Simulation summary

At the r²SCAN+rVV10 with HSE06 band edges level, Pnma SrCO3(001) on R-3m Ba3Nb2O8(01-12), fit 2 shows a valence offset (film less substrate) of 0.0520 eV and a conduction offset (film less substrate) of 0.264 eV.
According to r²SCAN+rVV10, a film of barium magnesium niobate (0001) on molybdenum diselenide (0001) has a work of separation of 0.465 J/m², a shortest distance across of 3.01 Å and an interface dipole of -0.381 eV.
At the r²SCAN+rVV10 level, a film of nickel subsulfide (10-11) on calcium fluoride (110) shows a shortest distance across of 2.08 Å and an interface dipole of 1.29 eV.
According to r²SCAN, lead/indium phosphide (001) has an interface energy of 0.532 J/m².
At the r²SCAN+rVV10 level, a film of nickel ferrite (100) [spinel (110)] on gallium arsenide (110) shows a work of separation of 1.42 J/m², a shortest distance across of 1.93 Å and an interface dipole of 0.231 eV.
At the r²SCAN+rVV10 with HSE06 band edges level, the 2D heterostructure germanium monosulfide/hafnium nitride bromide (remark: this method failed a lab check: barrier for holes) shows a hole barrier from the lower sheet into the upper of -1.54 eV.
According to r²SCAN+rVV10 with HSE06 band edges, aluminum tantalate (010)/tellurium trioxide (10-11) has a valence offset (film less substrate) of 0.391 eV and a conduction offset (film less substrate) of 2.23 eV.
At the r²SCAN+rVV10 with HSE06 band edges level, niobium(110)/strontium tungstate (001), coincidence cell 4 (remark: this method failed a lab check: a barrier's change between two metals on one substrate) shows an electron barrier of 1.12 eV and a hole barrier of 4.83 eV.
At the r²SCAN+rVV10 with HSE06 band edges level, silver(110)/strontium yttrium oxide (001) (remark: this method failed a lab check: a barrier's change between two metals on one substrate) shows an electron barrier of 2.19 eV and a hole barrier of 3.11 eV.
At the r²SCAN+rVV10 with HSE06 band edges level, aluminum(100)/Ba3Nb2O8(01-12) (remark: this method failed a lab check: a barrier's change between two metals on one substrate) shows an electron barrier of 1.59 eV and a hole barrier of 4.60 eV.
According to r²SCAN+rVV10, a film of RbTmS2(10-14) on zinc hexafluorostannate (01-12) has a work of separation of 0.524 J/m², a shortest distance across of 2.20 Å and an interface dipole of -1.38 eV.
At the r²SCAN+rVV10 level, P4132 Nb3Al2C(100) on Fm-3m HfC(100) shows a work of separation of 3.43 J/m², a shortest distance across of 1.44 Å and a contact potential of -0.0613 eV.
At the r²SCAN+rVV10 level, a film of copper zinc germanium sulfide (001) on La3TaO7(100) shows a work of separation of 1.20 J/m², a shortest distance across of 1.92 Å and an interface dipole of 3.18 eV.
At the HSE06 + spin-orbit coupling level, the junction between indium arsenide and In0.8125Ga0.1875As0.625P0.375, coherently strained to (001)-oriented InP shows an electron barrier from the first layer into the second of 0.232 eV, a hole barrier from the first layer into the second of 0.246 eV, a theoretical first layer's gap of 0.319 eV and a theoretical second layer's gap of 0.796 eV.
At the r²SCAN+rVV10 level, a film of CoPt(100) on HgCdTe2(100) [zincblende (110)] shows a shortest distance across of 2.64 Å and an interface dipole of 0.428 eV.
According to r²SCAN+rVV10, a film of zirconium molybdate (20-1) on cadmium chloride (0001) has a work of separation of 0.182 J/m², a shortest distance across of 2.93 Å and an interface dipole of 0.0988 eV.
At the r²SCAN level, Be2MgTe3 [Cmc21, orthorhombic] shows a formation energy of -0.63 eV/atom.
At the r²SCAN+rVV10 with HSE06 band edges level, P6/mmm NbAu2(10-10) on F-43m InSb(111)B, fit 3 (remark: this method failed a lab check: a barrier's change between two metals on one substrate) shows an electron barrier of -0.233 eV and a hole barrier of 0.321 eV.
According to r²SCAN+rVV10, a film of Lu2WO6(001) on silicon(110) has a work of separation of 2.08 J/m², a shortest distance across of 1.69 Å and an interface dipole of -1.47 eV.
According to r²SCAN+rVV10 with HSE06 band edges, hafnium triselenide (001)/tungsten trioxide (001) has a valence offset (film less substrate) of 1.88 eV and a conduction offset (film less substrate) of 1.04 eV.
At the HSE06 + spin-orbit coupling level, In0.1875Al0.125Ga0.6875As0.625P0.375/GaAs0.3125P0.6875 on GaAs(001) shows an electron barrier from the first layer into the second of 0.0450 eV, a hole barrier from the first layer into the second of -0.0330 eV, a theoretical first layer's gap of 1.64 eV and a theoretical second layer's gap of 1.66 eV.
According to r²SCAN+rVV10, a film of lanthanum hafnate (110) on Sb2Te2Se(0001) has a work of separation of 0.273 J/m², a shortest distance across of 3.24 Å and an interface dipole of 0.0804 eV.
According to HSE06 with r²SCAN's spin-orbit shift, the 2D heterostructure bismuth oxyiodide/bismuth oxybromide has a theoretical lower sheet's gap of 3.08 eV and a theoretical upper sheet's gap of 2.01 eV.
According to r²SCAN+rVV10 with HSE06 band edges, Co2MnSi(110)/perovskite calcium stannate (001), coincidence cell 2 (remark: this method failed a lab check: a barrier's change between two metals on one substrate) has an electron barrier of 0.662 eV and a hole barrier of 3.55 eV.